Calculated properties

Compound, Symmetry, System, Functional, Remark, Result
α-cristobalite SiO2(101) with 4.9 single silanols per nm², -, "band of the O-H stretch of weakly hydrogen-bonded OH bonded to Mo and Si (one mode per cell) at the reacting site after the step O-MoOCl3* + H → O-MoOCl2* + HCl (earlier: MoOCl4 binds at O-H and loses Cl as HCl), 1.6 nm² cell", rev-vdW-DF2, not checked against measurements; the product may have lower forms, "infrared intensity (per cell, field normal to the surface) 0.6 km/mol"
amorphous Al2O3 with 7.2 F atoms/nm², -, "C atom (bonded to H and 2 C; one of 3 alike) of intact adsorbed MgCp2, adsorbed at a surface density of 0.90 × 10¹⁴ per cm²", PBEsol ΔSCF on r2SCAN+rVV10 geometries, "not checked against measurements; one small patch, and a learned potential made the glass; the surface is metastable, as it has a lower form; partly dissociated, with a bond stretched by over 18%; a bond of the surface opens", "core-level C 1s binding-energy shift (relative to C bonded to H, 2 C and Mg in gaseous MgCp2) 0.67 eV"
loss of H⁺ and H2O from [La(SO4)(H2O)8]⁺ to give [La(SO4)(OH)(H2O)6] in water, -, "ligand, in any protonation state: sulfate", ωB97M-V/SMD//B3LYP-D4 with 12 explicit outer waters, this method missed its lab check; the method's mean absolute error on like measurements is 1.6 log units, pKa at 25 °C 8.8; standard Gibbs energy of reaction at 25 °C 50.3 kJ/mol
gaseous GaCpMe2, -, name: (cyclopentadienyl)dimethylgallium, binary-encounter-Bethe (BEB) theory on G0W0 levels//ωB97X-D3(BJ), not checked against measurements, electron energy at the peak of the ionization cross section 71 eV
Ru(0001)-(2×2) with 0.25 ML of O in hcp sites, -, "Co atom (bonded to N and 3 C, and to 3 Ru of the surface) of intact adsorbed Co(CO)3(NO), adsorbed at a surface density of 0.99 × 10¹⁴ per cm²", PBEsol ΔSCF on r2SCAN+rVV10 geometries, not checked against measurements; less sure for a transition metal in a compound, "core-level Co 2p3/2 binding-energy shift (relative to Co bonded to N and 3 C in gaseous Co(CO)3(NO), after adding the adsorbate-free surface's work function) -2.52 eV"
H-terminated Si(100)-(2×1) (one H per dimer atom) after addition of 2.5 HCl per nm², -, "recoil ejection of SiHCl from the surface, 7.115 eV of recoil energy imparted along the outward normal to the entire SiHCl moiety, attached via 2 Si–Si bonds with its Si lying 3.12 Å beneath the topmost atom, 1.18 nm² simulation cell, 0 K, single run", r2SCAN molecular dynamics, -, magnetic moment within the SiHCl's atomic spheres (at 12.81 fs) 0.00 μB; magnetic moment within the SiHCl's atomic spheres (at 25.02 fs) 0.00 μB; magnetic moment within the SiHCl's atomic spheres (at 40.3 fs) 0.00 μB; magnetic moment within the SiHCl's atomic spheres (at 60.1 fs) 0.00 μB; magnetic moment within the SiHCl's atomic spheres (at 97.5 fs) 0.01 μB; magnetic moment within the SiHCl's atomic spheres (at 143.7 fs) 0.00 μB
reaction MoCpN(CO)* → MoCpN* + CO* on Mo(110) precovered with 10.7 O per nm², -, 1.12 nm² surface supercell, harmonic transition-state theory on rev-vdW-DF2, "this method missed its lab check on clean surfaces' barriers; the layer rearranges into a higher form than its reference, and a lower one may exist; the layer has a lower arrangement that the search missed; the barrier may be far too high, as the path may not begin at the reactant's lowest pose", log10 of the forward rate constant in s⁻¹ (200 °C) -2.6; log10 of the forward rate constant in s⁻¹ (300 °C) 0.1; log10 of the forward rate constant in s⁻¹ (400 °C) 2.1
oxygen vacancy in amorphous indium–silicon oxide (In:Si atomic ratio 14:1), -, "averaged across sites, E_F at the CBM, relative to half the O2 energy", r2SCAN meta-GGA, a learned potential made the glass; not checked against measurements, formation energy (charge +2) 1.87 eV
monoclinic ZrO2, P21/c, "vacancy on O's site, fourfold O site, neutral, averaged over directions", PBEsol (partly with r2SCAN force constants) + T-matrix and Boltzmann transport, the same calculation in r2SCAN missed its lab check; the host's anharmonic force constants fit less well than usual; a lower structure may have been missed; this charge state may not be the stable one, threshold defect concentration (lowering the lattice thermal conductivity at 300 K by 10%) 2.6e+20 cm⁻³
4H-SiC (space group P6₃mc) with 1.56% of the C atoms replaced by Cd (7.6×10²⁰ cm⁻³), -, "periodically repeated neutral dopants, h site coordinated by 4 Si, r2SCAN lattice constants of the pristine host, site symmetry 3m, no SOC", HSE06 on r2SCAN geometries, not checked against measurements, magnetic moment per dopant 2 μB; magnetic moment on Cd 0.41 μB; magnetic moment on Cd's neighbors 0.44 μB
[Sn(C2H3O2)2(H2O)2](aq), -, "distorted seesaw, singlet, ligand bound by 2 carboxyl O; ligand, in any protonation state: acetate", ωB97M-V/SMD//B3LYP-D4 with no outer waters, -, intrinsic atomic orbital charge on Sn 1.12 e; mean intrinsic atomic orbital charge per acetate ligand -0.64 e; mean intrinsic atomic orbital charge per water ligand 0.08 e; intrinsic atomic orbital charge on the most positive H 0.424 e
diamond (carbon), -, "substitutional nitrogen adjacent to substitutional germanium, charge 0, spin 1/2, about Cs symmetry, nucleus: Ge with 1 N at 1.73 Å and 3 C at 1.77 to 1.79 Å, part of the defect, 2.69 Å from the atom with the most spin", DD-PBE0 on HSE06 geometries, -, quadrupole coupling eQVzz/h of ⁷³Ge -51.9 MHz; net spin on the atom (in its Voronoi cell) 0.002 electrons
amorphous In-Ga oxide (In:Ga = 1:1), -, "In atom (with a share of the trapped electrons; neighbours O at 2.12 and 2.22 Å; nearest metal Ga at 3.09 Å; 2.48 Å from the defect) at an O vacancy holding one H (charge -1; as H on metal; the missing O was bonded to 2 In and 1 Ga; nearest metals Ga at 1.9 Å, In at 2.3 Å, In at 2.5 Å, In at 3.6 Å and Ga at 3.7 Å)", r2SCAN meta-GGA, "a learned potential made the glass; it may ionize in a larger cell; metals trap two of the electrons, and in HSE06 such forms are almost never as stable as charge +1", gain of s electrons in the atom's sphere (relative to the same atom without the defect) 0.35
2H-MoS2 (P63/mmc) with Ru on 4.17% of the Mo sites (7.7×10²⁰ cm⁻³), -, "bulk layered crystal, periodic array of neutral dopants, at the undoped r2SCAN+rVV10 lattice, site symmetry mm2, no spin-orbit coupling", r2SCAN on r2SCAN+rVV10 geometries, "not checked against measurements; another form is close in energy, and other methods may prefer it", shift of the conduction band edge on doping (aligned at the host's cores) -0.004 eV; spectral weight kept by the conduction band edge 79 %; share of the conduction band edge on Ru 2.4 %
(112)[1-10] symmetric tilt grain boundary in C11b WSi2, -, "boundary-normal tension at 0 K under lateral constraint, 42-site bicrystal cell (narrowest 4.5 Å across), GB-to-GB distance 14 Å", RPBE, not checked against measurements, change in the ideal tensile strength from the perfect crystal's (that being pulled the same way in its smallest cell) -28.8 %
polar Pca2_1 HfO2(001) slab between the (110) faces of two molybdenum electrodes shorted together, -, "10 cation layers in the film, Mo (bcc, Im-3m) strained to the film's in-plane lattice, sharp-interface monodomain model, P defined with respect to cubic fluorite", PBEsol on r2SCAN+rVV10 geometries, the same calculation in r2SCAN+rVV10 missed its lab check; includes any change in the interface's bonding, change in the electron barrier on polarization switching (pointing away from the electrode minus toward it) -0.42 eV
"(La, Cl) co-doped anatase TiO2 (1 La_Ti + 1 Cl_O in 16 f.u.)", -, "most stable configuration found, fully relaxed cell, P1 symmetry, ideal anatase axes with a ≤ b", r2SCAN+rVV10, "not checked against measurements; the cell is polar, so this may be a frozen ferroelectric's response; includes local shifts around the defects", ionic polarization from formal charges 11.6 μC/cm²
ordered Ga0.25Al0.75P, "P-43m, #215", "substitutional antimony on the aluminum site, ordered phase of the alloy", DD-RSH-CAM, a charge may not be stable, lowest stable charge -1 e
4H-carborundum, "P63mc, #186", "substitutional niobium on the silicon site, 4H polytype, charge -1, spin 1, on the quasi-cubic site of Si, about C3v symmetry, nucleus: C with 3 Si at 1.85 Å and 1 Nb at 2.23 Å, 2.23 Å from the atom with the most spin", HSE06 hybrid DFT, -, principal ¹³C hyperfine value (smallest in size) -12.8 MHz; principal ¹³C hyperfine value (middle in size) -12.8 MHz; principal ¹³C hyperfine value (largest in size) -13.1 MHz; core-polarization part of the isotropic ¹³C hyperfine coupling 0.80 MHz
a single Nb adatom on Al(111), -, -, RPBE, the same calculation in r2SCAN+rVV10 missed its lab check on metal adatoms; functionals disagree on its spin, adsorption energy from the free atom (negative if bound) -3.599 eV
monoclinic hafnium dioxide, "P21/c, #14", "oxygen interstitial adjacent to substitutional tin on the hafnium site, charge -1, spin 1/2, about C1 symmetry, nucleus: Sn with 7 O at 2.03 to 2.29 Å, part of the defect, 3.62 Å from the atom with the most spin", PBEsol on HSE06 geometries, this charge is never the stable one; the isotropic part lacks core polarization, isotropic ¹¹⁹Sn hyperfine coupling a -2.88 MHz; axial ¹¹⁹Sn hyperfine coupling b (A∥ = a + 2b) -0.58 MHz
Al4Sb3As, P-43m, "interstitial Ru, an ordered alloy, in the growth that favours it most, with chemical potentials relative to the elements of -1.3 eV for Ru", r2SCAN+rVV10 with HSE06 band edges, a lower state may be missing; the defect may not keep this charge in a larger cell; not checked against measurements, formation energy with Fermi level at valence band top (charge -2) 6.65 eV
"β-Si3N4(0001) (6.0 NH2/nm², 6.0 NH/nm²) after uptake of 0.7 HF/nm²", -, surface unit cell of 1.50 nm², HSE06//r2SCAN+rVV10, -, shift of the vacuum level from the unmodified surface (against the potential deep in the slab) 0.27 eV
"dimerized Ge(100) (2×1) fully covered by OH/H pairs, one per dimer, with the OH groups in line along one side of the row", -, "N atom (in C11H24HfN3; bonded to H, 2 C and Hf; donating an H bond to O) of reacted HfCp(NMe2)3 (turned into C11H24HfN3 (with H from the slab, on O)), adsorbed at a surface density of 0.78 × 10¹⁴ per cm²", r2SCAN ΔSCF on r2SCAN+rVV10 geometries, not checked against measurements; other products may be lower, "core-level N 1s binding-energy shift (relative to N bonded to 2 C and Hf in gaseous HfCp(NMe2)3, a mean over 3 such atoms) 1.38 eV; initial-state part of the N 1s shift (relative to N bonded to 2 C and Hf in gaseous HfCp(NMe2)3, a mean over 3 such atoms) 1.92 eV; final-state (screening) part of the N 1s shift (relative to N bonded to 2 C and Hf in gaseous HfCp(NMe2)3, a mean over 3 such atoms) -0.54 eV"
substitutional Ga on the Mo site in freestanding 2H-MoSe2 monolayer, -, -, r2SCAN+rVV10, -, most stable charge with Fermi level in mid gap 0.00 e
"the aqueous conversion of [Y(C2H5O7P2)(H2O)6] (square antiprismatic, singlet, ligand bound by 2 phosphoryl O, protonated at alcohol O and phosphoryl O) to [Y(C2H5O7P2)(H2O)5] (dodecahedral, singlet, ligand bound by 3 phosphoryl O, protonated at alcohol O and phosphoryl O)", -, "balanced by liquid water; ligand, in any protonation state: 1-hydroxyethane-1,1-diphosphonate", ωB97M-V/SMD//B3LYP-D4 with 12 explicit outer waters and a learned potential's vibrations, not checked against measurements; unsure by about 10 kJ/mol, standard Gibbs energy change at 25 °C 9.0 kJ/mol
a-SiO2 on a-InGaZnO4 (model 2), -, In atom (bonded to 1 H at 1.91 Å and 5 O at 2.08 to 2.37 Å; bonded to the added H; 2.6 Å into the amorphous InGaZnO4 from the interface) at an O vacancy with added H (charge +1; 1.0 Å into the amorphous InGaZnO4 from the interface) in a stack, HSE06 ΔSCF, atoms' shifts narrowly missed their lab check; one small model of the interface; includes a wider rearrangement of the stack, core-level In 3d binding-energy shift (relative to the mean line inside the amorphous InGaZnO4 without the defect) 0.46 eV
amorphous oxide of Ga and Zn in the atomic ratio 1:1, -, "O atom (bonded to 2 Ga and 1 Zn; 2.75 Å from the defect) at an O vacancy with one H 2.2 Å away (charge -1; as H on metal; the missing O was bonded to 1 Ga and 3 Zn; the metals nearest to the vacant site are Zn at 1.5 Å, Zn at 1.9 Å, Zn at 2.1 Å, Ga at 2.3 Å and Ga at 3.4 Å)", LAK on r2SCAN geometries, such values missed their lab check; a learned potential made the glass; the structure isn't a minimum in HSE06; metals trap two of the electrons, quadrupole coupling C_Q of ¹⁷O 4.77 MHz
amorphous oxide of In and Zn in the atomic ratio 1:2, -, "Zn atom (neighbours O at 1.92, 1.92 and 1.94 Å; nearest metal Zn at 2.86 Å; 2.52 Å from the defect) at an O vacancy (charge +2; the missing O was bonded to 1 In and 3 Zn; nearest metals Zn at 2.0 Å, Zn at 2.1 Å, Zn at 2.5 Å, In at 2.8 Å and In at 2.9 Å)", r2SCAN meta-GGA, "not checked against measurements; a learned potential made the glass; includes a lasting rearrangement of the glass; without the cell's charged background, about 0.2 eV higher per unit of positive charge; with the core hole its sign may differ", initial-state Zn 1s binding-energy shift (relative to its element's mean in the defect-free film) 0.84 eV; initial-state Zn 1s binding-energy shift (relative to the same atom without the defect) 1.02 eV
a 6-layer stack of BN in Ab Bc Ca Ab Bc Ab stacking, -, "sites lettered from the bottom, anions in capitals", rev-vdW-DF2 with spin-orbit coupling, not checked against measurements, share of the conduction band minimum on layer 5 from the bottom 46 %; share of the conduction band minimum on layer 6 from the bottom 6 %
scandium trialuminide, "Pm-3m, #221", "L1_2 structure, uniaxial compression along [100], all other stress components relaxed", r2SCAN meta-GGA, not checked against measurements, ideal compressive strength (first peak of the true stress) 19.4 GPa; engineering compressive strain at the peak stress 11.4 %; ratio of the ideal strength to the Young's modulus 0.101
the reaction Ir(CH2CHCH2)(CO)3* → Ir(CO)3* + CH2CHCH2* on Ir(111) precovered with 5.6 CO per nm², -, 1.61 nm² cell, r2SCAN+rVV10//rev-vdW-DF2, "the same calculation in rev-vdW-DF2 missed its lab check on clean surfaces' barriers; a bond is so stretched that an adsorbate may be little more than its pieces; a ligand is bound by another atom than usual; an adsorbed state may be short-lived; the barrier may be far too high, as the path may not begin at the reactant's lowest pose", activation barrier from the adsorbed reactant 1.19 eV